DFT results

## CsNbBr6 (C2/c)
r2SCAN+rVV10 results
Cs 5p orbital occupancy per atom: 6.0
barycentre of the filled part of the Cs 5p band referenced to the valence band edge E_v: -6.60 eV
Nb 4d orbital occupancy per atom: 3.6
Br 4p orbital occupancy per atom: 5.3
barycentre of the filled part of the Br 4p band referenced to the valence band edge E_v: -1.55 eV

## C17H14ClNO2 (#2)
r2SCAN+rVV10 shifted to the HSE06 gap results
lowest photon energy with direct absorption coefficient α_dir ≥ 1 μm⁻¹: 3.57 eV
calculated energy difference ΔE (absorption onset minus band gap): 0.06 eV
lowest photon energy with direct absorption coefficient α_dir ≥ 10 μm⁻¹: 3.57 eV
α_direct at λ = 589 nm: 0.00 per μm
maximum theoretical PV efficiency for a 0.5-micrometer-thick absorber (direct absorption only): 1.0 %

## Ge3La4S12 (#161)
r2SCAN+SOC results
electronic band gap at the r2SCAN+SOC level: 2.31 eV

## Nb3RhS6 (#2)
r2SCAN meta-GGA results
Rh 4d orbital occupancy per atom: 8.0
E_F-referenced center of mass of the occupied Rh 4d partial DOS: -3.18 eV
Nb 4d orbital occupancy per atom: 4.1
S 3p orbital occupancy per atom: 4.4
E_F-referenced center of mass of the occupied S 3p partial DOS: -4.37 eV

## GaRu2Sb (#225)
r2SCAN meta-GGA results
rigidity modulus: 73.8 GPa
modulus of elasticity in tension: 198 GPa
lateral contraction ratio ν: 0.34
mass per unit volume: 10.8 g/cm3
hydrostatic bulk modulus: 209 GPa
A^U: 0.94

## Ti6C3ON2 (C2/m)
r2SCAN meta-GGA results
titanium 3d density of states at the Fermi energy per eV per titanium atom: 0.55
carbon 2p density of states at the Fermi energy per eV per carbon atom: 0.065
oxygen 2p density of states at the Fermi energy per eV per oxygen atom: 0.094
nitrogen 2p density of states at the Fermi energy per eV per nitrogen atom: 0.084

## Au3PdZn (#2)
r2SCAN meta-GGA results
compression modulus: 152 GPa

## Ag(XeF2)2(PF6) (I4/mcm)
r2SCAN+rVV10 shifted to the HSE06 gap results
lowest photon energy with direct absorption coefficient α_dir ≥ 1 μm⁻¹: 2.87 eV
calculated energy difference ΔE (absorption onset minus band gap): 0.17 eV
lowest photon energy with direct absorption coefficient α_dir ≥ 10 μm⁻¹: 3.06 eV
α_direct at λ = 589 nm: 0.00 per μm
maximum theoretical PV efficiency for a 0.5-micrometer-thick absorber (direct absorption only): 5.7 %

## AgCs2F6Rb (#225)
r2SCAN meta-GGA results
nearest-neighbour Ag–F distance: 2.07 Å
nearest-neighbour Rb–F distance: 2.63 Å
nearest-neighbour Cs–F distance: 3.34 Å

## CaSc6Se8 (#225)
r2SCAN meta-GGA results
reflectivity for light of wavelength 450 nm: 29 %
reflectivity for light of wavelength 550 nm: 15 %
reflectivity for light of wavelength 633 nm: 6 %
reflectivity for light of wavelength 650 nm: 5 %

## Y6SbP2S3 (C2/m)
r2SCAN meta-GGA results
average Bader volume per Y atom: 15.6 Å^3
average Bader volume per Sb atom: 37.2 Å^3
average Bader volume per P atom: 30.8 Å^3
average Bader volume per S atom: 28.9 Å^3

## C4CoY3 (#2)
r2SCAN meta-GGA results
Y 4d orbital occupancy per atom: 2.0
E_F-referenced center of mass of the occupied Y 4d partial DOS: -3.22 eV
Co 3d orbital occupancy per atom: 7.9
E_F-referenced center of mass of the occupied Co 3d partial DOS: -2.23 eV
C 2p orbital occupancy per atom: 3.2
E_F-referenced center of mass of the occupied C 2p partial DOS: -5.11 eV

## B4WY (#55)
r2SCAN shifted to the HSE06 gap results
calculated energy difference ΔE (absorption onset minus band gap): 0.17 eV
lowest photon energy with direct absorption coefficient α_dir ≥ 10 μm⁻¹: 0.96 eV
α_direct at λ = 589 nm: 53 per μm
maximum theoretical PV efficiency for a 0.5-micrometer-thick absorber (direct absorption only): 10.0 %

## Ba5SrTe6 (#12)
r2SCAN+rVV10 results
46 component of the elastic stiffness tensor in Voigt notation: 11.0 GPa

## Fe4MgO16P4 (#2)
r2SCAN+U results
average Bader volume per Mg atom: 4.9 Å^3
average Bader volume per Fe atom: 10.6 Å^3
average Bader volume per P atom: 2.8 Å^3
average Bader volume per O atom: 16.9 Å^3

## AsB2Mo5 (#140)
r2SCAN meta-GGA results
Mo 4d orbital occupancy per atom: 5.2
E_F-referenced center of mass of the occupied Mo 4d partial DOS: -3.39 eV
B 2p orbital occupancy per atom: 2.4
E_F-referenced center of mass of the occupied B 2p partial DOS: -4.54 eV
As 4s orbital occupancy per atom: 1.4
E_F-referenced center of mass of the occupied As 4s partial DOS: -13.37 eV